Simulation summary

r2SCAN with semicore states run on amorphous In-Ga-Zn oxide (In:Ga:Zn = 4:2:3), O atom (bonded to 1 In and 2 Ga at 1.86 to 2.18 Å), defect-free, quenched sample 3 (remark: such values missed their lab check; a learned potential made the glass) finished: quadrupole coupling C_Q of ¹⁷O = 4.92 MHz
DFT (r2SCAN) run on InGaZnO4 (amorphous, quench rate = 270 K/ps), O atom (bonded to 2 In, 1 Ga and 1 Zn; 3.76 Å from the defect) at an O vacancy holding two H (charge +2; as one H on metal and a hydroxyl; the missing O was bonded to 2 Ga and 1 Zn; nearest metals Ga at 1.8 Å, Zn at 1.9 Å, Ga at 2.4 Å, In at 2.8 Å and Zn at 3.6 Å) (remark: such values missed their lab check; a learned potential made the glass; includes a lasting rearrangement of the glass) finished: quadrupole coupling C_Q of ¹⁷O = -3.16 MHz, field-gradient asymmetry η = 0.29